Simulation summary

MPB, on r2SCAN with the gap of HSE06 predicts that tetragonal SrHfO3 (I4/mcm) has a least pitch of two waveguides at 450 nm of 840 nm. MPB, on r2SCAN with the gap of HSE06 gives SrAlSiN3 (P21) a least pitch of two waveguides at 450 nm of 701 nm. MPB, on r2SCAN with the gap of HSE06 predicts that Ra3WO6 (Fm-3m, #225) has a least pitch of two waveguides at 450 nm of 739 nm. MPB, on r2SCAN with the gap of HSE06 predicts that ZnIn2SnO6 (R3, #146) has a least pitch of two waveguides at 450 nm of 762 nm. MPB, on r2SCAN with the gap of HSE06 predicts that orthorhombic BiTaO4 has a least pitch of two waveguides at 450 nm of 600 nm.